DFT results

Formula  System  Functional  Remark  Stable charge with the Fermi level at the VBM of 4H-SiC [e]  Stable charge with the Fermi level at the CBM of 4H-SiC [e]
a Si dangling bond (backed by three C) with N in place of the Si near the interface of SiO2 on the polar faces of 4H-SiC  0.8 Å into the 4H-SiC from interface 1, the Si face, (0001), of 4H-SiC against SiO2  HSE06  one site in one model; shallow levels aren't counted  1  0.00